First-principles data

| crystal | space group | observed | method | remark | formation energy [eV/atom] |
|---|---|---|---|---|---|
| WC-type niobium nitride | - | NbN (phase not stated): formation enthalpy = -59 kcal/mol, or -1.28 eV/atom (298 K) | PBEsol | - | -1.3 |
| HfTiC2 | R-3m | - | PBE | doubtful: it includes the strain energy of another functional's geometry | -0.9 |
| aluminum diboride (AlB₂) | P6/mmm | formation enthalpy = -0.231 eV/atom (298 K) | AM05 | doubtful: it includes the strain energy of another functional's geometry | -0.1 |
| Si₆C₃SnGe₂ | Cm | - | r2SCAN+SOC | doubtful: it includes the strain energy of another functional's geometry | 0.4 |
| TaNbW2SSe7 | Pm | - | rev-vdW-DF2 | doubtful: it includes the strain energy of another functional's geometry | -0.7 |
| Mo₃Al | Immm | - | LDA | doubtful: it includes the strain energy of another functional's geometry | -0.1 |
| Sc₄Al₃Cu | Im-3m | - | PW91 | doubtful: it includes the strain energy of another functional's geometry | -0.4 |
| NiIrGe | P4/nmm | - | PBE | doubtful: it includes the strain energy of another functional's geometry | -0.1 |
| La₃BiSc₂Al₂O₁₂ | P-4 | - | PBEsol | - | -3.2 |
| Zr₃CuPd₃Si₂ | P-62m | - | PBEsol | - | -0.9 |
| Pd3P2S8 | P-3m1 | - | PET-OMat-S+D3(BJ) (machine-learned potential) | - | -0.4 |
| CoNi₂Fe | P4/mmm | - | PBEsol | - | -0.1 |